harmonic transition-state theory on rev-vdW-DF2 gives the surface reaction SiH<sub>3</sub>F_ads → SiH<sub>3</sub>_ads + F_ads on single-crystal W(110) (remark: this method missed its lab check on barriers; it probably has a faster way to split) a log₁₀ of the forward rate constant k<sub>f</sub> (s⁻¹) at 200 °C of 5.9, a log₁₀ of the forward rate constant k<sub>f</sub> (s⁻¹) at 300 °C of 7.1, a log₁₀ of the forward rate constant k<sub>f</sub> (s⁻¹) at 400 °C of 7.9, a lg(k<sub>rev</sub>/s⁻¹) at 300 °C, site-normalised, unit coverages of 9.5 and a common logarithm of the reaction probability per molecule striking the surface from the gas at 300 °C of 0.0.

r2SCAN+rVV10 predicts that the reaction O-[C3H9Si]* + MoO2Cl2 → O-MoO2Cl* + [C3H9Si]Cl at a full inhibitor layer of (dimethylamino)trimethylsilane (bound by SiMe3(NMe2) + H* → SiC3H9* + C2H7N; 3.4 per nm²), less one molecule per cell, on amorphous InGaZnO4 with 6.9 OH per nm² (1.16 nm² cell) (remark: not checked against measurements; an unconfirmed saddle; one patch of a glass that a learned potential made; other bonds change too; the slab has a lower form) has a saddle-point energy relative to the isolated reactants of 0.37 eV and a barrier height measured from the adsorbed state of 1.78 eV.

optB86b-vdW predicts that a 7-layer stack of WSe2 in AbA BcB CaC AbA BcB CaC AbA stacking (sites lettered from the bottom, anions in capitals) (remark: not checked against measurements) has a valence band maximum with respect to the top-surface vacuum level of -5.128 eV and a vacuum-aligned CBM (top-side vacuum reference) of -4.183 eV.

scalar-relativistic MP2 gives an isolated pair of neutral Ag and Hg atoms (lowest electronic state found, head-on collision, by centre-of-mass energy) (remark: not checked against measurements) a minimum internuclear distance at a collision energy of 1 eV of 2.194 angstrom, a minimum internuclear distance at a collision energy of 3 eV of 2.026 angstrom, a minimum internuclear distance at a collision energy of 10 eV of 1.793 angstrom, a minimum internuclear distance at a collision energy of 30 eV of 1.553 angstrom and a minimum internuclear distance at a collision energy of 100 eV of 1.270 angstrom.

LAK predicts that IrMg<sub>3</sub> (P6<sub>3</sub>cm) (at the r2SCAN equilibrium geometry) has a G/A (ballistic) across (0001) of 0.417 ×10¹⁵ S/m², a G/A (ballistic) across (10-10) of 0.407 ×10¹⁵ S/m², a G/A (ballistic) across (11-20) of 0.411 ×10¹⁵ S/m² and a G/A (ballistic) across (10-11) of 0.452 ×10¹⁵ S/m².

DD-PBE0 on HSE06 geometries predicts that a copper substitutional on zinc in ZnO (charge 0, spin 1/2, about Cs symmetry, nucleus: O with 3 Zn at 1.96 to 1.98 Å and 1 Cu at 1.99 Å, 1.99 Å from the atom with the most spin, mean of 2 alike) (remark: its structure isn't quite that of the measured centre; the sign means little, as η is near 1) has an eQV_zz/h at the ¹⁷O nucleus of -0.58 MHz.

r2SCAN+rVV10 predicts that a neutral In atom on Si's site in clean Si(001) (2×1) with two atomic layers of Ge on top (2.36 nm² supercell) (remark: this method missed its lab check) has a segregation energy to the 3rd atomic layer from the 9th, between the dimer rows (negative = energetically favored) of -0.71 eV, an energy of the atom in the fourth layer between the dimer rows relative to the ninth layer of -0.43 eV and a ΔE<sub>seg</sub> (L9 → L6), <0 favourable of -0.11 eV.

r2SCAN gives an O atom (neighbours Zn at 2.02 Å (which has 4 O), In at 2.10 Å (5 O), In at 2.17 Å (5 O), Zn at 2.39 Å (5 O)) in amorphous 3:1:2 indium-gallium-zinc oxide (quenched structure 5, no defects) (remark: not checked against measurements; a learned potential made the glass) an O 1s BE shift (initial state only) vs. mean O BE of the defect-free film of -0.31 eV.

r2SCAN gives the 14 O atoms (those within 4 Å of the defect) at an O vacancy holding one H (charge +1; as H on metal; the missing O was bonded to 2 In and 2 Zn; nearest metals Zn at 2.0 Å, In at 2.1 Å, In at 2.4 Å, Zn at 2.6 Å and Zn at 3.1 Å) in amorphous 3:1:1 indium-gallium-zinc oxide (remark: not checked against measurements; a learned potential made the glass; without the cell's charged background, about 0.2 eV higher per unit of positive charge) a site-averaged initial-state O 1s CLBE shift relative to the same sites without the defect of 0.13 eV.

transition-state theory on r2SCAN+rVV10 predicts that tetrakis(dimethylamido)hafnium adsorbed on a full inhibitor layer of 1,3-dimethylimidazol-2-ylidene (bound by IMe → C5H7N2* + ½ H2; 3.4 per nm²), less one molecule per cell, on clean Cu(111) (surface cell area 1.48 nm², p = 10 Pa) (remark: not checked against measurements; with estimated vibrations) has a log10 θ<sub>mol</sub>,eq (fractional, non-reactive) at 250 °C of -5.7.

RPBE//rev-vdW-DF2 predicts that SiHF<sub>2</sub> on the Co/Si-terminated (110) surface of CoSi<sub>2</sub> (remark: the same calculation in rev-vdW-DF2 missed its lab check) has a formation energy referenced to gas-phase HF, SiH<sub>4</sub> and H<sub>2</sub> of -2.63 eV.

transition-state theory on HSE06-D3(BJ)//r2SCAN+rVV10 gives the reaction O-[C4H12NSi]* + Ru(acac)3 → O-Ru(acac)2* + [C4H12NSi]acac (Ru(acac)3 = tris(acetylacetonato)ruthenium) at a full inhibitor layer of bis(dimethylamino)dimethylsilane (bound by SiMe2(NMe2)2 + H* → SiC4H12N* + C2H7N; 0.7 per nm²) on SiOCH, modeled as methylated amorphous SiO<sub>2</sub> with 2.8 Si-CH<sub>3</sub> and 1.4 OH per nm² (surface cell area 1.45 nm², p = 10 Pa) (remark: not checked against measurements; a higher saddle may lie on the way; crowded by its periodic images; one patch of a glass that a learned potential made; the slab may have a lower form; with estimated vibrations) a decadic logarithm of the rate coefficient in s⁻¹ for reaction out of the adsorbed state at 250 °C of -26.8.

RPBE on r2SCAN geometries predicts that vacancy-mediated migration of titanium in W<sub>2</sub>N (I4<sub>1</sub>/amd) (substitutional on the W site, paired with V_W) (remark: not checked against measurements; may be off by 1 eV or more, as the host rearranges round the W vacancy; the host's order may not be its lowest; activation energies built on it missed their lab check) has an E<sub>m</sub> (3D) of 6.55 eV and an E<sub>saddle</sub>,max (solute hops) − E<sub>min</sub> (solute–vacancy pair) of 6.51 eV.

PBEsol predicts that the Σ73 (830)[001] symmetric tilt grain boundary in fcc Ir (remark: the same calculation in r2SCAN missed its lab check) has a γ<sub>GB</sub> of 2.045 J m⁻².

r2SCAN+rVV10 gives polar orthorhombic (Pca21) HfO<sub>2</sub> with Ti on 6.25% of the cation sites ((111) film, biaxial strain ε = +3%, one quasi-random cation arrangement in a Hf<sub>30</sub>Ti<sub>2</sub>O<sub>64</sub> cell) a mass per unit volume of 9.866 g/cc and an effective polar vibrational mode frequency of 255 cm^-1.

HSE06 predicts that a bismuth substitutional on silicon in beta-MoSi<sub>2</sub> (remark: an unsure finite-size correction; spin-orbit coupling matters here, and is left out; a less sure level; may be too deep; this method missed its lab check) has a trap level E<sub>t</sub> − E<sub>v</sub> (0/+) of 0.50 eV and a trap depth E<sub>c</sub> − E<sub>t</sub> (0/+) of 0.03 eV.

RPBE gives a vanadium substitutional on aluminum in AlRu (Pm-3m) (remark: not checked against measurements) a relative formation energy of V (most stable site = 0) under extreme Ru-rich conditions, at which a native defect forms at no energy cost of 0.00 eV, a relative formation energy of V (most stable site = 0) under extreme Al-rich conditions, at which a native defect forms at no energy cost of 0.00 eV and a defect formation energy relative to the lowest-energy V site, with chemical potentials halfway between their extremes of 0.00 eV.

r2SCAN+rVV10 gives Al<sub>0.67</sub>Sc<sub>0.33</sub>N in the NaCl (B1) structure containing 16.7% indium on the metal sites (fully relaxed, single Al<sub>24</sub>Sc<sub>16</sub>In<sub>8</sub>N<sub>48</sub> SQS) (remark: not checked against measurements) an a of 4.323 angstrom.

PBEsol gives tetragonal ZrO<sub>2</sub> (P42/nmc) (in-plane cell vectors of the polar phase's (111) plane scaled by 0% biaxial strain, own orientation of lowest energy) (remark: the same calculation in r2SCAN+rVV10 missed its lab check) a mean static k value at fixed strain of 52.0, a clamped out-of-plane static dielectric constant, with the fourfold axis tilted about 55° from the normal of 53.3, a lowest principal static dielectric constant at constant strain of 19.4, an intermediate principal component of the static permittivity tensor (clamped) of 64.8 and a largest principal static dielectric constant at fixed strain of 71.9.

PBE0-D3(BJ)//ωB97X-D3(BJ) predicts that the gas-phase dissociative ionization e⁻ + AlMe2(AsH3) → AlMe2 + AsH3⁺ + 2 e⁻ (remark: not checked against measurements) has a 0 K thermochemical threshold energy of 10.07 eV.

r2SCAN gives As substituting for Si at the tetragonal WSi<sub>2</sub>(110)/N-terminated TiN(111) coincidence interface (interfacial solute density of one atom per 0.71 nm², 4:9 surface cells in coincidence at 0.2°, TiN side strained by 1.2% and 0.4%) (remark: not checked against measurements; an idealized interface, with no sites tried inside the TiN) an E<sub>FS</sub>^seg, bulk WSi<sub>2</sub> substitutional site to WSi<sub>2</sub> fracture surface (negative if bound) of -2.60 eV.

CCSD(T)//ωB97X-D3(BJ) gives the gas-phase dissociation AlMe2(AsH3) → AlMe2 + AsH3 (remark: not checked against measurements) a bond strength (BDE, 0 K) of 0.28 eV.

r2SCAN+rVV10 gives a Br atom (no bond to the surface; accepting 4 H bonds from N) of reacted HBr (split into Br (with no bond to the surface) and H (on N)) on β-Si<sub>3</sub>N<sub>4</sub> (0001) facet functionalized with NH<sub>2</sub> at 6.0/nm² and NH at 6.0/nm² (surface coverage 0.67 nm⁻²) (remark: other products may be lower) a closest H···acceptor contact distance in hydrogen bonds received from N–H groups of 2.08 angstrom and a height above the topmost non-hydrogen atom of the adsorbate-free surface of 2.0 angstrom.

HSE06 predicts that AlTa<sub>2</sub>C MAX phase (at the r2SCAN equilibrium geometry) has an average Fermi velocity of 7.99 ×10⁵ m/s.